Calculated properties

Calculations on cinnabar (HgS) with PET-MAD-S 1.6 (machine-learned potential) (remark: doubtful: it includes the strain energy of another functional's geometry) yield a formation energy of -0.3 eV per atom. Measurements on HgS (P3221) find a formation enthalpy of -58.16 kJ/mol (298 K, red form).